Simulation summary

At the r2SCAN on HSE06 geometries level, a defect pair of interstitial N and Zr on the Hf site in monoclinic hafnium oxide (P2<sub>1</sub>/c, No. 14) (charge 0, spin 1/2, about C1 symmetry, nucleus: O with 1 N at 1.38 Å, 2 Hf at 2.16 to 2.22 Å and 1 Zr at 2.32 Å, 1.38 Å from the atom with the most spin) (remark: this charge is never the stable one) shows an eQV_zz/h at the ¹⁷O nucleus of -9.69 MHz and a net spin within the atom's Voronoi cell of 0.195 electrons.

At the r²SCAN level, a near-interface V_O–N defect in the m-HfO<sub>2</sub>(001)/a-SiO<sub>2</sub> stack (0.6 Å into the a-SiO<sub>2</sub> from interface 1) (remark: one site in one model; includes a wider rearrangement of the stack; its depth differs with its charge; the same calculation in HSE06 missed its lab check) shows a defect level (+3/+2) measured from the valence band edge of monoclinic HfO<sub>2</sub> of 0.57 eV.

According to PBE0-D3(BJ) on r2SCAN+rVV10 geometries, the reaction Al-O + HCl → Al-Cl + H-O of one molecule with one Al-O bond in amorphous phase of Zr<sub>2</sub>Al<sub>2</sub>O<sub>7</sub> (breaking one 1.83 Å bond picked to give a low-energy product, where the target Al has 5 bonds to O and the outgoing O has 2 to Al and 1 to Zr, the breaking one meeting the others at 111° and 127°) (remark: a learned potential made the glass; the molecule splits at another bond first; the attacked bond doesn't fully break) has a computed zone-centre energy gap of the cell at the product geometry of 5.70 eV.

At the r2SCAN+rVV10 level, RuCp2 adsorbed on α-cristobalite SiO2(101) with 4.9 Si-H per nm² (adsorbed without dissociation, 0.61/nm²) shows a shortest nonbonded distance from H of the adsorbed species to Si of the substrate surface of 3.04 angstrom.

At the r2SCAN+rVV10 on r2SCAN geometries level, an extra Zn atom in amorphous Ga2O3 (Fermi level at mid-gap) (remark: not checked against measurements; a learned potential made the glass) shows a most stable charge state of 2 e.

According to RPBE//r2SCAN+rVV10, the reaction N(surface) + 1/2 O2(g) → O(surface) + 1/2 N2(g) on initially bare NbN(100) after substitution of 10.3 N/nm² by O (lateral cell area of 0.78 nm²) (remark: not checked against measurements; a rebuilt layer, which a real surface needn't reach) has a mean differential reaction energy over the range from zero to this coverage of -2.07 eV.

According to PBEsol on r2SCAN geometries, an added Al atom in a-Ge<sub>2</sub>As<sub>3</sub>Se<sub>5</sub> (most stable site in each amorphous cell, cell-averaged) (remark: not checked against measurements; a learned potential made the glass; the guest binds to a flaw of the glass in some cells; a charge between them is left out, as it didn't stay on the guest; inside a band) has a (3+/+) defect level above the top of the valence band of -0.25 eV.

According to r2SCAN+rVV10, the reaction N-Zr(NEtMe)3* + N2H4 → N-Zr(NEtMe)2(NHNH2)* + HNEtMe (co-reactant's ligand exchange; following N-H* + Zr(NEtMe)4 → N-Zr(NEtMe)3* + HNEtMe; the grafted Zr is bonded to one NH and one NH2 of the surface) on β-Si3N4(0001) with 6.0 NH2 and 6.0 NH per nm² (1.50 nm² cell) (remark: not checked against measurements) has a final-state energy with the by-product desorbed, referenced to the isolated reactants of 0.27 eV, a final-state energy with the by-product desorbed, referenced to the isolated reactants (best site found) of -0.42 eV, a ΔE (separated reactants → adsorbed products, before desorption) of 0.11 eV and an energy change on desorption of the product molecule (adsorbed → gas) of 0.16 eV.

At the RPBE level, Ar at the Mo(110)/bcc Ta(110) coincidence interface (areal solute density 1/0.63 nm⁻², commensurate 9:8 surface cells, θ = 19.5°, ε(Ta) = 1.1%, 1.1%) (remark: the same calculation in r2SCAN missed its lab check; an idealized interface, with no sites tried inside the Ta; an atom of the conductor has entered the other material) shows a Rice-Wang embrittlement energy per solute atom, signed negative for embrittlers and positive for cohesion enhancers, solute ending up on the Ta fracture surface of -8.31 eV.

At the r2SCAN ΔSCF level, an In atom (neighbours O at 2.07, 2.10, 2.12, 2.30 and 2.32 Å; nearest metal In at 3.18 Å; 1.93 Å from the defect) at an O vacancy (charge +2; the missing O was bonded to 2 In and 1 Ga; nearest metals In at 1.9 Å, In at 2.3 Å, Ga at 2.6 Å, Ga at 3.1 Å and In at 3.2 Å) in a-InGaO (In:Ga = 1:1) (remark: not checked against measurements; a learned potential made the glass; without the cell's charged background, about 0.2 eV higher per unit of positive charge) shows an In 3d XPS binding energy shift vs. the mean over In atoms in the defect-free film of 0.40 eV.

According to r2SCAN+rVV10, the reaction WF6 → WF5* + F* (dissociative adsorption) on bare Pd(111) (1.05 nm² cell) (remark: r2SCAN+rVV10's magnetism here may be an artefact) has a d(W–F) at the TS (bond cleaved) of 2.82 angstrom and a lower bound on the imaginary frequency of the transition state of 73 1/cm.

According to LDA + Landauer transport, the L10 TiAl(101) / 7 atomic planes of N-terminated rock-salt TiN(111) / L10 TiAl(101) junction (in bottom-up order, commensurate supercell of 2:4:2 surface cells, at most 4% strain, no twist between close-packed rows, electrodes mutually aligned) (remark: the same calculation in r2SCAN missed its lab check on sharp joins of pure metals; an idealized interface; its magnetic state is unsure) has a spin-up resistance-area product of 4.14 fΩ m² and a spin-down RA product of 4.14 fΩ m².

At the HSE06 on r2SCAN geometries level, an O atom (of a hydroxyl; neighbours Zn at 2.04 Å (which has 4 O), Ga at 2.13 Å (6 O), In at 2.47 Å (5 O); H at 0.971 Å; 0.97 Å from the defect) at interstitial H (charge -1; as a hydroxyl; nearest metals Zn at 2.4 Å, Ga at 2.4 Å, In at 2.7 Å, Zn at 2.8 Å and Zn at 2.8 Å) in amorphous In-Ga-Zn oxide (In:Ga:Zn = 1:3:2) (remark: such values missed their lab check; a learned potential made the glass; metals trap two of the electrons, and in HSE06 such forms are almost never as stable as charge +1) shows a ¹⁷O C_Q of -6.62 MHz and an asymmetry η<sub>Q</sub> of the quadrupole coupling tensor of 0.50.

According to optB86b-vdW on r2SCAN geometries, V impurity in nickel monoaluminide (Pm-3m, No. 221) (element-rich limits at μ<sub>i</sub> = μ<sub>i</sub>(pure element) or where a vacancy formation energy reaches zero, other compounds neglected) (remark: the same calculation in r2SCAN missed its lab check; this route is in doubt) has a Q (V_Ni mechanism, equilibrium, Ni-rich, from the most stable site) of 5.36 eV and an equilibrium E<sub>a</sub> for Ni-vacancy-assisted diffusion from the ground-state site, Al-rich of 2.46 eV.

At the transition-state theory on r2SCAN+rVV10 level, the reaction O-H* + AlMe2(OiPr) → O-AlMe(OiPr)* + CH4 (first ligand exchange) on amorphous Ta<sub>2</sub>O<sub>5</sub> with 4.7×10¹⁴ OH/cm² (1.27 nm² slab cell) (remark: this method missed its lab check on barriers; one patch of a glass that a learned potential made) shows a lg(k/s⁻¹), adsorbed state → TS, at 100 °C of 4.2, a lg(k/s⁻¹), adsorbed state → TS, at 200 °C of 5.7, a lg(k/s⁻¹), adsorbed state → TS, at 300 °C of 6.8 and a lg(k/s⁻¹), adsorbed state → TS, at 400 °C of 7.5.

At the r2SCAN+rVV10 level, perovskite-phase SrHfO<sub>3</sub> with 1 lanthanum and 1 sodium co-substituted for strontium in every 8 formula units (unstressed, most stable arrangement identified, Pm space group) (remark: not checked against measurements) shows an average distance from Hf to its bonded neighbors of 2.077 angstrom, a min. Hf bond length of 2.047 angstrom, an effective coordination number of Hf of 6, a Δr<sub>max</sub>(Hf) from the ideal site of 0.05 angstrom and a Δr<sub>max</sub>(O) from the ideal site of 0.50 angstrom.